amorphous Ta91Ti9 oxide was studied in r2SCAN+rVV10 (remark: a learned potential made the glass; this method failed its lab check; its conductivities tend to be low), where its κ_AF(100 K) equals 0.363 W/m-K, its κ_AF(150 K) equals 0.488 W/m-K, its κ_AF(200 K) equals 0.576 W/m-K, its κ_AF(250 K) equals 0.641 W/m-K, its κ_AF(400 K) equals 0.752 W/m-K and its κ_AF(500 K) equals 0.789 W/m-K.
Within a learned potential, glassy Ge–Se–S (17 at.% Ge, 39.8 at.% Se and 43.2 at.% S) is found to have a mass density ρ_m of 3.099 g/cc, a number density n of 32.374 atoms/nm³ and an average coordination of 2.345.
Within r2SCAN with HSE06's shift, amorphous Ti66Ga34 oxide (remark: a learned potential made the glass) is found to have a calculated E_Tauc of 4.147 eV and a real part of the refractive index at 633 nm of 2.228.
glassy arsenic-sulfur (30 at.% As and 70 at.% S) was studied in r2SCAN+rVV10 (remark: a learned potential made the glass; this method failed its lab check; its conductivities tend to be low), where its κ_AF(100 K) equals 0.150 W/m-K, its κ_AF(150 K) equals 0.164 W/m-K, its κ_AF(200 K) equals 0.171 W/m-K, its κ_AF(250 K) equals 0.175 W/m-K, its κ_AF(400 K) equals 0.180 W/m-K and its κ_AF(500 K) equals 0.181 W/m-K.